Computed values

Compound; Space group; System; Method; Remark; Result
NbCo2Sb; Fm-3m, No. 225; -; r²SCAN; -; average volume per atom 14 Å³/atom
ZnIr2Ti; Fm-3m, No. 225; -; r²SCAN; -; average volume per atom 14 Å³/atom
Al4AuSr; Cmcm, No. 63; (1 5 0)-oriented surface; r²SCAN; perhaps lowered by a distortion; surface energy 0.9 J/m2
ReW2TaS8; Pmmn, No. 59; -; r2SCAN+rVV10; -; magnetic moment 0.0 Bohr magnetons per atom
VTiC2; R-3m, No. 166; (10-14)-oriented surface; r²SCAN; -; surface energy 1.5 J/m2
BeTc4MoSi2; I4/mcm, No. 140; -; r²SCAN; -; magnetic moment 0.0 Bohr magnetons per atom
GaAgGeSe4; I-4, No. 82; -; TASK; -; calculated direct–fundamental bandgap difference (TASK) 0.02 eV
YAuGa6; P4/mmm; -; r²SCAN; -; "crystallographic density Dx 7.65 g/cm³; E_hull (compound itself excluded from the hull) 48 meV/atom; E_coh 3.41 eV per atom; density of states at the Fermi level 0.19 per eV per atom"
Al2MgSiP4; I-42m, No. 121; temperature: 300; Boltzmann equation in PET-MAD, on a structure that the potential relaxed and DFT didn't; -; "mean lattice thermal conductivity κL at 300 K (BTE, machine learning potential) 45.87 W/m·K; highest principal lattice thermal conductivity at 300 K from the Peierls–Boltzmann equation with a machine-learned force field 46.54 W/m·K; phonon thermal conductivity κph in the direction where it is lowest, from the Boltzmann equation with an ML potential at 300 K 44.53 W/m·K; highest-to-lowest directional ratio of lattice thermal conductivity κl at 300 K obtained by solving the BTE with a machine learning potential (MLP) 1.05; MLIP-BTE average κ_lat at 300 K with no isotope scattering 46.83 W/m·K; MLIP-BTE average phonon linewidth normalized by frequency at 300 K 0.39 %"
CdHgAsP3; C2, No. 5; -; r2SCAN+rVV10; -; bulk modulus B 46 GPa
Nd3SrTe4; P6_3mc, No. 186; -; r²SCAN; -; "intermediate-to-maximum principal plasma frequency ratio 1; flat-surface absorptance averaged over the solar spectrum 57 %; visible light transmission (VLT) at 10 nm film thickness 78 %; −Re(ε)/Im(ε) at a wavelength of 633 nm 0.22; spectral reflectance at 633 nm 29 %; reflectivity difference ΔR between polarisations at λ = 633 nm 20 points"
La2Bi4O9; C2; -; r2SCANh; -; magnetic moment 0.0 Bohr magnetons per atom